DFT results

The (110) surface of NiAgAl2 [P4/mmm] (6.1 Å film) was studied in TM (remark: doubtful), where its density of states within about 0.2 eV of the Fermi level equals 0.242 states/eV per atom.

Within r2SCAN+rVV10, LiTl2TiCl6 [R-3] (remark: doubtful: the run may have ended in a false, metastable or unconverged electronic or spin state) is found to have a density of states within about 0.2 eV of the Fermi level of 0.500 states/eV per atom.

Within BEEF-vdW, the Cu3RuY4(110) surface [No. 123] (9.6 Å film) is found to have a density of states within about 0.2 eV of the Fermi level of 0.872 states/eV per atom.

The (11-20) surface of Hf2ZrNbN4 [P-6m2] (7.7 Å film) was studied in r²SCAN, where its density of states within about 0.2 eV of the Fermi level equals 0.413 states/eV per atom.

the Zn5Cu4Pd(110) surface [No. 123] (4.2 Å film) was studied in r²SCAN (remark: doubtful), where its density of states within about 0.2 eV of the Fermi level equals 0.369 states/eV per atom.

Within r²SCAN, a (001) film of TiMoAl4 (about 12 Å thick ({001} on the underlying tetragonal axes), with Nb for the outermost Ti) is found to have a density of states within about 0.2 eV of the Fermi level of 0.631 states/eV per atom.

the Ni5RhTi6(100) surface [No. 12] (6.4 Å film) was studied in r²SCAN, where its density of states within about 0.2 eV of the Fermi level equals 1.137 states/eV per atom.

the AlTaTiN(11-20) surface [No. 187] (7.5 Å film) was studied in HSE06, where its density of states within about 0.2 eV of the Fermi level equals 0.449 states/eV per atom.

A thin film exposing the (001) face of Sn4CdSe5 (about 15 Å thick ({100} on the underlying cubic axes)) was studied in GGA-PBEsol, where its density of states within about 0.2 eV of the Fermi level equals 0.145 states/eV per atom.

Within GGA-PBEsol, the RuRb2Cl5Br(100) surface [No. 107] (10.6 Å film) is found to have a density of states within about 0.2 eV of the Fermi level of 0.708 states/eV per atom, a spin polarisation near the Fermi level of -99.98 % and a largest spin moment on one atom of 1.342 μB.

Within r²SCAN, RhNb4Ta3 [No. 123] is found to have a density of states within about 0.2 eV of the Fermi level of 0.945 states/eV per atom.

the CuPt2SrSi2(10-10) surface [No. 164] (7.2 Å film) was studied in HSEsol, where its density of states within about 0.2 eV of the Fermi level equals 0.393 states/eV per atom.

A thin film exposing the (100) face of Zn6Ir3Mg2 (about 9 Å thick (on the ordered crystal's own axes), with Cd for the outermost Mg) was studied in HSE06, where its density of states within about 0.2 eV of the Fermi level equals 0.339 states/eV per atom.

Within HSE06, the MoTa7(11-20) surface [No. 166] (6.9 Å film) is found to have a density of states within about 0.2 eV of the Fermi level of 0.977 states/eV per atom.

Within GGA-PBEsol, a thin film exposing the (001) face of Pd5V4 (about 7 Å thick, with Ni for the outermost Pd) is found to have a density of states within about 0.2 eV of the Fermi level of 1.108 states/eV per atom, a spin polarisation near the Fermi level of 0.18 % and a largest spin moment on one atom of 0.894 μB.

the Fe2MoV(110) surface [No. 123] (3.9 Å film) was studied in r²SCAN (remark: doubtful), where its density of states within about 0.2 eV of the Fermi level equals 0.756 states/eV per atom, its spin polarisation near the Fermi level equals -33.00 % and its largest spin moment on one atom equals 2.465 μB.